PBEsol gives Ga6PAs5 in P3m1 a lattice constant a of 3.963 Å and a lattice constant c of 19.60 Å. rev-vdW-DF2 gives substitutional As on the Te site (next to 3 Ti) in TiMoTe4 in P-6m2 (on 1 of 16 sublattice sites) a lattice constant a of 3.618 Å, a lattice constant c of 13.63 Å, a mean distance from the doped site to its 3 nearest neighbours of 2.528 Å and a change in volume per atom of -1.123 %. LDA gives a neutral Cu vacancy (9-fold site) in Hf3Cu4Ge2 in P-62m (27-atom cell) a mean outward shift of the defect site's first shell of neighbours of -0.092 Å and a largest shift of a host atom of 0.260 Å. r²SCAN+rVV10 predicts that ZrSnS4 in P2/m has an energy of formation of -1.2 eV per atom. PBE0@PBE gives a neutral O-site vacancy (site 3 of 3) in GeSi3O8 in Cmmm (24-atom host supercell) a calculated widest gap near the Fermi level of 4.783 eV and a calculated gap between filled and empty levels of 4.783 eV. PW91 predicts that MnCo2Ge in Fm-3m (remark: doubtful: the average over energy may be far from the value at the Fermi level itself, and can even change the other way) has a spin polarisation near the Fermi level of 70.16 %. PBEsol gives PtPdTe4 in P21/c a volume of 24 Å³ per atom. AM05 gives Pd (remark: doubtful) a density of states within about 0.4 eV of the Fermi level of 1.679 states/eV per atom. rev-vdW-DF2 gives a neutral Se vacancy in TiZrS2Se2 in P-3m1 (24-atom cell, from the pure elements) a defect formation energy of 3.0 eV. r2SCAN predicts that the (11-20) TaNbC surface in P3m1 (d_slab = 4.7 Å) has a work function of 3.5 eV. LDA gives the (110) GaAs surface (d_slab = 4.0 Å) an ionization potential of 5.4 eV. Measurements on it find an ionisation energy of 5.56 eV ((110) face). HSE06 gives the (11-20) CdHgSSe surface in R3m (d_slab = 8.6 Å) a calculated band gap of 1.8 eV. PBE+D3(BJ) gives a neutral Se-site vacancy (next to 3 W) in TaWS2Se2 in P3m1 (24-atom host supercell) a density of states within about 0.4 eV of the Fermi level of 0.413 states/eV per atom. SevenNet-0 (machine-learned potential) predicts that WAlN2 in P3m1 has an elastic constant C44 of 22.92 GPa, a Poisson's ratio (Hill average) of 0.392, a longitudinal speed of sound in a polycrystal of 5.269 km/s, a transverse speed of sound in a polycrystal of 2.219 km/s and an elastic Debye temperature of 329.6 K. PBEsol predicts that the (11-20) surface of Cd2Mn3Te5 in R3m (4.5 Å film) (remark: not the ground state) has a net moment of 1.5 μB per atom. r2SCAN gives the (0001) ScAu3 surface in P63/mmc (d_slab = 9.6 Å) (remark: doubtful) a density of states within about 0.2 eV of the Fermi level of 0.629 states/eV per atom.